| Crystal | Space group | Method | Heat of formation [eV per atom] |
|---|---|---|---|
| TlIn7Te8Se4 | P1 | r2SCAN | -0.48 |